Simulation summary

Σ9 (111)/(-1-15)[1-10] asymmetric tilt grain boundary in CsCl-type IrAl by r2SCAN (remark: not checked against measurements) → grain boundary energy 1.6 J/m², excess volume per area 0.51 Å
elementary step IrF* → Ir* + F* on Ir(111) in the presence of 16.5 preadsorbed Si* per nm², A = 1.03 nm² by rev-vdW-DF2 (remark: this method missed its lab check on clean surfaces' barriers; the surface itself rearranges; the layer rearranges into a lower form than its reference; the layer has a lower arrangement that the search missed; the barrier may be far too high, as the path may not begin at the reactant's lowest pose; counts from the reactant's rearranged layer; the top may be too high, as its layer is in a higher form than the reactant's; the layer is metastable) → activation barrier from the adsorbed reactant 0.44 eV